Computed values

| compound | symmetry | method | remark | energy of formation [eV/atom] |
|---|---|---|---|---|
| Au3AsS4 | No. 31 | r2SCAN+D4 | - | 0.0 |
| Ga3Ge | No. 225 | vdW-DF-cx | - | 0.1 |
| Mn3Pb | Fm-3m | DFT-HSE06 | not the ground state | 0.3 |
| Ti2HfNbC4 | No. 99 | DFT-PBEsol | - | -0.9 |
| Hf3RuCd2 | No. 123 | vdW-DF | - | -0.2 |
| MgCdSi2Sb3P | No. 1 | DFT-PBEsol | - | 0.0 |
| BaAg2Ge3 | No. 191 | optB88-vdW | - | -0.2 |
| Cs2LiInF6 | No. 164 | DFT-PBEsol | - | -2.7 |
| LuMn2Sb2 | No. 164 | DFT-HSE06 | - | -0.5 |
| NbAu2Ag | No. 123 | DFT-PBEsol | - | -0.1 |
| Li2GeF6 | P-31m | SCAN | - | -3.0 |
| ScZrNi2 | No. 225 | DFT-PBEsol | - | -0.4 |
| KLiS | No. 129 | PET-OMAD-S (machine-learned potential) | - | -1.3 |
| Mo2BGa | No. 194 | DFT-HSE06 | doubtful: it includes the strain energy of another functional's geometry | -0.3 |
| Mg2Hg2ZnS5 | No. 119 | SCAN+rVV10 | doubtful: it includes the strain energy of another functional's geometry | -0.9 |
| SrPtP | No. 194 | vdW-DF3-opt2 | - | -1.1 |
| FePt2 | No. 71 | DFT-HSE06 | doubtful: it relaxed to a cell whose proportions differ from the given one's by over 8% | -0.4 |
| Ti3Ru5 | No. 187 | DFT-PBEsol | - | -0.1 |
| AlBAsSb | No. 25 | DFT-r2SCAN | - | 0.1 |
| ZnCd5O6 | P31m | DFT-HSE06 | - | -1.1 |
| V3In | No. 223 | BEEF-vdW | - | 0.2 |
| sodium tetrathioarsenate | No. 217 | MACE-MPA-0 (machine-learned potential) | - | -0.8 |
| Mg5Ti3 | No. 139 | DFT-PBEsol | - | 0.2 |
| BaIrPdO6 | No. 149 | DFT (LDA) | doubtful: it includes the strain energy of another functional's geometry | -1.5 |
| Cu4Sn2S2Te3Se | No. 1 | DFT-PBEsol | - | -0.2 |
| HfNbMo2C4 | Pmm2 | SOGGA11 | - | -0.6 |
| caesium ozonide | No. 4 | DFT-r2SCAN | - | -0.6 |
| Fe3Ge | No. 223 | DFT-PBEsol | - | -0.1 |
| CaMgGe2Al | I-4m2 | MACE-MPA-0 (machine-learned potential) | - | -0.4 |
| NaAlSnTeSe3 | P1 | DFT-r2SCAN | - | -0.8 |
| Pd3Ag | Pmm2 | DFT-HSE06 | - | 0.0 |
| Pb3Hg2SSe4 | No. 160 | DFT-PBEsol | - | -0.3 |